Computed values

We ran r2SCAN on r2SCAN+rVV10 geometries on a T-phase (P42/nmc) Hf₀.₅Zr₀.₅O₂ (112) film with 8 layers of metal ions and vacuum on both sides (3.6 × 3.6 × 5.2 Å cell setting, Hf/Zr ordered in alternate layers, substitutional NH on 1 O site(s) per 37 Å² of each surface) (remark: not checked against measurements; it may have no barrier to the lower form; rough, as the bare film leaves this phase; only metastable) and found that its reaction energy ΔE per replacement of O with NH on the pristine film, consuming NH₃ and releasing H₂O (negative if favourable) is 1.437 eV. When a slab model of the orthorhombic Pca21 HfO₂ (001) surface (free-standing, 6 cation layers) (polar axis c, each side gains 2 HCl for every 26 Å² cell, face names follow the film's polarization when cut) is calculated with r2SCAN+rVV10 (remark: not checked against measurements; the film left that phase as it relaxed, and what it became depends on the search; rough, as the bare film leaves this phase), the integral adsorption energy per HCl, starting from the uncovered film (negative for exothermic uptake) is -1.604 eV. We ran LDA on r2SCAN+rVV10 geometries on a T-phase (P42/nmc) ZrO₂ (100) film with 8 layers of metal ions and vacuum on both sides (indexed with a = 3.6 Å, b = 3.6 Å, c = 5.2 Å, O adatoms in a peroxo configuration, 1 per 37 Å² cell on each face) (remark: not checked against measurements; it may have no barrier to the lower form; rough, as the bare film leaves this phase; only metastable) and found that its ΔE_rxn for bare film + O₂ → surface peroxide, per O added (negative if exothermic) is 0.217 eV.